Compound  System  Theory  Remark  Result
a shorted capacitor of tetragonal (P4mm) PbZr0.5Ti0.5O3 (001) between Ni-ended NiAl(001) electrodes  17 cation planes thick, ending in (Zr,Ti)O2, ordered alloy, CsCl-type NiAl strained to fit the film, abrupt single-domain model, at the interface that the polarization points toward  r2SCAN+rVV10  not checked against measurements  number of contacts per unit area between film O and electrode Ni atoms 12.6 per nm²; shortest contact distance between film O and electrode Ni atoms 2.01 Å; mean contact distance between the film's oxygen and the electrode's nickel atoms 2.01 Å; number of contacts per unit area between film Ti and electrode Ni atoms 12.6 per nm²; shortest contact distance between film Ti and electrode Ni atoms 2.63 Å; mean contact distance between the film's titanium and the electrode's nickel atoms 2.63 Å
short-circuited metal-insulator-metal stack of Ni(001), tetragonal P42/nmc Hf$_{0.5}$Zr$_{0.5}$O$_{2}$(100) and Ni(001)  8 cation planes thick, ordered alloy, clamped to the polar phase's lattice, pseudocubic indices, fourfold axis in the plane along the polar phase's long axis, fcc Ni strained to fit the film, abrupt single-domain model, at the wider of its two interfaces  r2SCAN+rVV10  not checked against measurements  number of contacts per unit area between film O and electrode Ni atoms 15.1 per nm²; shortest contact distance between film O and electrode Ni atoms 1.94 Å; mean contact distance between the film's oxygen and the electrode's nickel atoms 1.99 Å; number of contacts per unit area between film Zr and electrode Ni atoms 15.1 per nm²; shortest contact distance between film Zr and electrode Ni atoms 2.71 Å; mean contact distance between the film's zirconium and the electrode's nickel atoms 3.17 Å